Simulation summary

- BaAuPb2Bi (I4mm): r2SCAN highest zone-centre vibrational wavenumber excluding the longitudinal-optical (LO) shift 113 1/cm, minimum optical vibrational frequency 16 1/cm, ν(Ba) for oscillation in unison with its own images 57 1/cm